We ran RPBE at r2SCAN's lattice on a pair made of an arsenic-on-silicon substitution and a chlorine-on-carbon substitution (As_Si–Cl_C) in 4H-carborundum (4H polytype, charge +2, Cs symmetry, atom: the defect's Cl, with 3 Si and 1 As as neighbours) and found that its highest local vibrational mode (LVM) frequency with only this atom allowed to move is 298 cm-1.

We ran r²SCAN on Ag on Zn's site next to N on O's site in wurtzite ZnO in P63mc (charge 0, C1 symmetry, atom: the defect's N, with 3 Zn and 1 Ag as neighbours) and found that its highest local vibrational mode (LVM) frequency with only this atom allowed to move is 539 cm-1, its ν̃_E (intermediate-stiffness axis, all other atoms fixed) is 457 cm-1, its Einstein-oscillator wavenumber ν̃_E for one atom vibrating along its axis of smallest force constant in an otherwise rigid lattice is 432 cm-1 and its highest local vibrational mode (LVM) frequency with only this atom allowed to move (72-site supercell, single-k-point sampling) is 542 cm-1.

We ran r²SCAN on a pair made of a substitutional boron atom and a substitutional silicon atom (B_Ge–Si_Ge) in germanium (Ge) (at the measured lattice, charge -1, C3v symmetry, atom: the defect's B, with 1 Si and 3 Ge as neighbours) and found that its highest local vibrational mode (LVM) frequency with only this atom allowed to move is 542 cm-1, its ν̃_E (intermediate-stiffness axis, all other atoms fixed) is 504 cm-1 and its Einstein-oscillator wavenumber ν̃_E for one atom vibrating along its axis of smallest force constant in an otherwise rigid lattice is 504 cm-1.

When a pair made of a hafnium-on-yttrium substitution and a silicon-on-yttrium substitution (Hf_Y–Si_Y) in cubic yttrium sesquioxide in Ia-3 (charge -2, C1 symmetry, atom: the defect's Si, with 2 O and 1 Y as neighbours) is calculated with r²SCAN, the highest local vibrational mode (LVM) frequency with only this atom allowed to move is 421 cm-1, the ν̃_E (intermediate-stiffness axis, all other atoms fixed) is 370 cm-1 and the Einstein-oscillator wavenumber ν̃_E for one atom vibrating along its axis of smallest force constant in an otherwise rigid lattice is 222 cm-1.

When a pair made of a substitutional sulfur atom and a substitutional sulfur atom (S_C–S_C) in carbon (C) in Fd-3m (charge +1, C2h symmetry, atom: one of the defect's two S, with 3 C and 1 S as neighbours) is calculated with r²SCAN, the highest local vibrational mode (LVM) frequency with only this atom allowed to move is 864 cm-1, the ν̃_E (intermediate-stiffness axis, all other atoms fixed) is 541 cm-1 and the Einstein-oscillator wavenumber ν̃_E for one atom vibrating along its axis of smallest force constant in an otherwise rigid lattice is 528 cm-1.